{"compound": "TiPt9Pd2", "space_group": "P4/mmm, no. 123", "system": "substitutional In on the Pd site, 1 in 4", "method": "GGA-PBEsol", "density of states within about 0.4 eV of the Fermi level [states/eV per atom]": 0.999}
{"compound": "CaV3Sb4", "space_group": "Fmmm", "method": "HSE03", "density of states within about 0.4 eV of the Fermi level [states/eV per atom]": 0.616}